Crystal, Symmetry, System, Theory, Remark, Result, observed
IrPd3GeSi3, Pm, -, LDA (VWN), -, density of states within about 0.2 eV of the Fermi level 0.235 states/eV per atom, -
Gd2Hf2O7, Fd-3m, -, PBE+U, -, net magnetic moment 1.27 μB per atom, -
h-MgO, P63/mmc, initial space group P63/mmc, HSE06@PBE, -, calculated smallest direct gap 5.199 eV, MgO (Fm-3m): band gap = 7.8 eV (direct)
Ga4P2AsSb, I-4, +1.6% biaxial strain in the (110) plane, GGA-PBE, -, hole mass (harmonic mean over directions) 0.118 m_e, -
Mo4SeS7, Cm, -, DFT-LDA, doubtful, mean electron effective mass 0.55 electron masses, -
Fe2CoNi, P-6m2, -, MEAM (force field), -, shear modulus (Hill average) 70.13 GPa; Young's modulus (Hill average) 187.7 GPa; elastic constant C11 291.4 GPa; elastic constant C12 155.8 GPa; elastic constant C13 127.0 GPa; elastic constant C33 341.1 GPa, -
Ga3AlN3P, P3m1, biaxially strained by +1.5% in the (0001) plane, PET-MAD-S 1.6 (machine-learned potential), -, volume 13.4 Å³ per atom, -
SrCaCd4Bi4, P2/m, biaxially strained by +3% in the (001) plane, GGA-PBEsol, -, lattice constant a 7.950 Å; lattice constant b 4.949 Å; lattice constant c 8.071 Å; density 7.390 g/cm³; mean distance to the nearest neighbour 3.029 Å; shortest distance from Bi to its first shell of neighbours 2.944 Å, -
IrCoSi2, Pmn21, -, MACE-MPA-0 (machine-learned potential), doubtful: it relaxed to a cell whose proportions differ from the given one's by over 8%, volume 13.2 Å³ per atom, -
Sc3In2N5, R-3m, +3% biaxial strain in the (0001) plane, GGA-PBEsol, -, strain normal to the (0001) plane -1.634 %, -
Cu3CSe, Amm2, -, WC, -, calculated band gap 0.00 eV, -
Ba2TiFeO6, P4/mmm, -, PET-OMat-S (machine-learned potential), without LO-TO splitting, highest zone-center phonon frequency 481 cm⁻¹, -
MnSe, R-3m, -2% biaxial strain in the (0001) plane, HSE06 hybrid DFT, doubtful: it includes the strain energy of another functional's geometry, energy relative to the unstrained cell 14.53 meV/atom, -
Hf3VS8, P-3m1, "(0001)-plane biaxial strain: +2%, cell clamped out of plane", rVV10, -, net magnetic moment 0.08 μB per atom, -
TiWCN, P3m1, -, GGA-PBE, -, density 10.30 g/cm³; mean distance to the nearest neighbour 2.162 Å; lattice constant a 2.934 Å; lattice constant c 11.14 Å; mean distance from the W site to its 6 nearest neighbours 2.195 Å, -
Ti2NBr, P-6m2, -, GGA-PBEsol, -, volume 13.1 Å³ per atom, -
K2OsBr6, Fm-3m, uniaxial [001] strain of +1%, GGA-PBEsol, -, density 4.658 g/cm³; mean distance to the nearest neighbour 2.725 Å; shortest distance from Br to its first shell of neighbours 2.474 Å; longest distance from Br to its first shell of neighbours 2.478 Å; mean transverse strain -0.354 %, -
PbRu3O8, C2/m, uniaxial [001] strain of -1%, MACE-MPA-0 (machine-learned potential), -, "energy relative to the unstrained cell 0.337 meV/atom; uniaxial stress, positive in tension -0.897 GPa", -
Hf2ZrTiO8, Cm, biaxially strained by -1% in the (010) plane, r2SCAN meta-GGA, -, lattice constant a 10.93 Å; lattice constant b 3.979 Å; lattice constant c 7.790 Å; density 6.537 g/cm³; mean distance to the nearest neighbour 1.996 Å; shortest distance from Ti to its first shell of neighbours 1.915 Å, -
HfZrO4, Pc, uniaxial [010] strain of +2%, HSE06@PBE, -, calculated band gap 5.85 eV, -
Hf2ZrS6, P-3m1, uniaxial [1-100] strain of +1.5%, r²SCAN+D3(BJ), -, volume 22.7 Å³ per atom, -
TaWMo2N2, P21/m, uniaxial [100] strain of +3%, r2SCAN meta-GGA, -, calculated band gap 0.00 eV, -
ZrTiS4, P-3m1, -, PBE+D3(BJ), -, shear modulus (Hill average) 30.89 GPa; Young's modulus (Hill average) 74.05 GPa; elastic constant C11 141.7 GPa; elastic constant C12 27.52 GPa; elastic constant C13 8.32 GPa; elastic constant C33 49.54 GPa, -
CaNb2Se6, P42/mnm, -, SevenNet-0 (machine-learned potential), -, lowest optical phonon at the zone centre (negative if imaginary) -55.69 cm⁻¹, -
CuGaS2, P4/mmm, uniaxial [001] strain of -2.4%, DFT-LDA, -, "density of states within about 0.2 eV of the Fermi level 0.343 states/eV per atom; mean Fermi velocity 7.340 10⁵ m/s; energy relative to the unstrained cell 6.067 meV/atom; uniaxial stress, positive in tension -5.621 GPa", -
TiWO4, I-4m2, on the lattice of NbWO4, r2SCAN meta-GGA, -, density of states within about 0.2 eV of the Fermi level 0.380 states/eV per atom, -
spinel Y2CdS4, Fd-3m, biaxially strained by +0.5% in the (001) plane, r2SCAN meta-GGA, -, volume 25.5 Å³ per atom, -
AuMg3, P63/mmc, -, r²SCAN+D4, doubtful: it includes the strain energy of another functional's geometry, formation energy -0.37 eV per atom, -
GeSi3C4, P3m1, uniaxial [0001] strain of -1.5%, WC, -, mean electron effective mass 0.35 electron masses, -
EuPb3, P4/mmm, strained +3.6% in shear between [110] and [001], r2SCAN meta-GGA, -, density of states within about 0.4 eV of the Fermi level 0.785 states/eV per atom; largest spin moment on one atom 6.532 μB; energy relative to the unstrained cell 2.917 meV/atom; shear stress 0.892 GPa, -
t-ZrO2, -, "(001)-plane biaxial strain: +3.6%, cell clamped out of plane", PET-OMAD-S (machine-learned potential), -, "energy relative to the unstrained cell 47.32 meV/atom; mean in-plane stress, positive in tension 17.63 GPa", -
ZrN, P63/mmc, +1.5% biaxial strain in the (0001) plane, PET-OMAD-S (machine-learned potential), without LO-TO splitting, highest zone-center phonon frequency 631 cm⁻¹, -